HSEsol run on MgNiF4 (Cmmm), neutral magnesium vacancy, supercell of 24 atoms finished: calculated gap between filled and empty levels = 0.422 eV
rVV10 run on InGaSSe (P-6m2), lead on the gallium site, 25% Pb doping finished: calculated gap between filled and empty levels = 0.000 eV
HSE03 run on PbSn2SSe2 (P3m1), bismuth on the tin site (next to 3 S and 3 Se), 25% Bi doping finished: calculated gap between filled and empty levels = 0.000 eV
HSE06 run on WMoS4, gallium on the tungsten site in a sheet, 25% Ga doping finished: calculated gap between filled and empty levels = 0.652 eV, largest spin moment on one atom = 0.455 μB
mBJ run on sillimanite (Al2SiO5), phosphorus on the oxygen site (next to 1 Si), 1-in-20 replacement finished: calculated gap between filled and empty levels = 2.999 eV
GFN1-xTB (tight binding) run on SiGe (P1), neutral germanium vacancy (site 3 of 4), supercell of 32 atoms finished: calculated gap between filled and empty levels = 0.000 eV
r2SCAN run on PtPdTe4 (P21/c), neutral platinum vacancy, supercell of 24 atoms finished: calculated gap between filled and empty levels = 0.000 eV
GFN1-xTB (tight binding) run on B3N2P (Cm), neutral boron vacancy (site 1 of 6), supercell of 36 atoms finished: calculated gap between filled and empty levels = 0.000 eV
HSE06 run on Ge3Si5 (Pm), neutral germanium vacancy (site 1 of 3), supercell of 32 atoms finished: calculated gap between filled and empty levels = 0.000 eV
revPBE run on rhombohedral germanium monotelluride, antimony on the germanium site, 12.5% Sb doping finished: calculated gap between filled and empty levels = 0.000 eV
PBE run on SnGe2SeTe2 (Cm), neutral Te-on-Ge antisite (site 2 of 2), 24-atom cell finished: calculated gap between filled and empty levels = 0.000 eV
LDA run on Bi2Sb2SeTe5 (Cm), arsenic on the bismuth site (site 1 of 2), 1-in-6 replacement finished: calculated gap between filled and empty levels = 0.000 eV